Simulation summary

HSE06 gives XA-type CoFe2Si a DOS near E_F (about ±0.4 eV) of 0.488 states/eV per atom, a spin polarization ratio near the Fermi energy of -50.70 % and a largest local magnetic moment (spin contribution) of 3.006 μ_B.
LDA predicts that Hf8C3As2N3 (P-3m1) has a DOS near E_F (about ±0.4 eV) of 0.261 states/eV per atom.